compound & symmetry & system & theory & mean Fermi velocity [×10⁵ m/s] \\
\hline
RhSn$_{2}$ & I4/mcm & r2SCAN-optimized geometry & DFT (PBEsol) & 7.39 \\
C15b AuBe$_{5}$ & - & r2SCAN-optimized geometry & hybrid DFT (HSE06) & 10.2 \\
Li$_{2}$AgAl & F$\bar{4}$3m & r2SCAN-optimized geometry & hybrid DFT (HSE06) & 12.1 \\
LaNiBN & P4/nmm & r2SCAN structure & DFT (PBEsol) & 5.20 \\
C15b Laves phase MgCu$_{4}$Sn & - & r2SCAN-optimized geometry & DFT (PBEsol) & 8.40 \\
orthorhombic YPdAl & - & DFT-r2SCAN optimised structure, b$_{0}$ < a$_{0}$ < c$_{0}$ & hybrid DFT (HSE06) & 5.69 \\
alpha-Zr & P63/mmc & r2SCAN structure & LAK & 5.09 \\
TiP & P63/mmc & r2SCAN structure & hybrid DFT (HSE06) & 4.63 \\
LuZn3 & Pnma & r2SCAN structure, axes b < a < c & hybrid DFT (HSE06) & 6.54 \\
C14 Laves phase ZrRe$_{2}$ & - & r2SCAN-optimized geometry & DFT (r2SCAN) & 4.11 \\
La$_{4}$C$_{5}$Cl$_{2}$ & C2/m & r²SCAN geometry, b < c < a setting & DFT (r2SCAN) & 4.57 \\
TiRuSi & Ima2 & r2SCAN-optimized geometry with lattice parameters c < a < b & hybrid DFT (HSE06) & 3.48 \\
YRh$_{2}$Si$_{2}$ & I4/mmm & r2SCAN-optimized geometry & hybrid DFT (HSE06) & 7.28 \\
Ru$_{2}$Si & Pnma & DFT-r2SCAN optimised structure, b$_{0}$ < a$_{0}$ < c$_{0}$ & LAK & 3.40 \\
ZrCuGeAs & P4/nmm & r2SCAN-optimized geometry & LAK & 7.33 \\
SrRu$_{4}$Sb$_{12}$ & Im$\bar{3}$ & r2SCAN-optimized geometry & LAK & 3.07 \\
lanthanum platinum borocarbide (LaPt$_{2}$B$_{2}$C) & I4/mmm & r2SCAN-optimized geometry & hybrid DFT (HSE06) & 7.20 \\
Zr$_{5}$NiSb$_{3}$ & P6$_{3}$/mcm & r2SCAN-optimized geometry & LAK & 3.63 \\
Ni$_{5}$Ga$_{3}$Sn$_{2}$ & Cmcm & DFT-r2SCAN optimised structure, a$_{0}$ < c$_{0}$ < b$_{0}$ & r2SCAN with spin–orbit coupling & 5.64 \\
BaAuSn$_{3}$ & I4mm & r2SCAN-optimized geometry & hybrid DFT (HSE06) & 11.5 \\
ZrIr & Cmcm & DFT-r2SCAN optimised structure, a$_{0}$ < c$_{0}$ < b$_{0}$ & DFT (r2SCAN) & 6.42 \\
Sc3P2 & Pnma & r2SCAN structure, axes b < a < c & DFT (PBEsol) & 2.18 \\
CaIr$_{2}$Ge$_{2}$ & I4/mmm & r2SCAN-optimized geometry & DFT (r2SCAN) & 7.35 \\
Heusler ScCu$_{2}$Ga & Fm$\bar{3}$m & r2SCAN-optimized geometry & DFT (r2SCAN) & 6.88 \\
zirconium dodecaboride (ZrB$_{12}$) & Fm$\bar{3}$m & r2SCAN-optimized geometry & hybrid DFT (HSE06) & 13.0 \\
HfMo2 & P63/mmc & r2SCAN structure & LAK & 5.17 \\
cubic perovskite BaNbO3 & Pm-3m & r2SCAN structure & LAK & 6.61 \\
Hf$_{3}$Ge$_{2}$ & P4/mbm & r2SCAN-optimized geometry & hybrid DFT (HSE06) & 4.74 \\
Lu$_{6}$Ni$_{2}$Sn & Immm & r2SCAN-relaxed structure, a < b < c & hybrid DFT (HSE06) & 2.54 \\
Zr$_{5}$Sn$_{3}$C & P6$_{3}$/mcm & r2SCAN-optimized geometry & LAK & 3.15 \\
Pd$_{15}$P$_{2}$ & R$\bar{3}$ & r2SCAN-optimized geometry & hybrid DFT (HSE06) & 5.81 \\
La2InSi2 & Pbam & r2SCAN structure, axes c < a < b & DFT (r2SCAN) & 4.47 \\